Compound & Space group & Method & Calculated smallest direct gap [eV] \\
\hline
ordered Ge0.5Si0.5O2 & Cmmm & GW (G0W0 from PBEsol) & 5.571 \\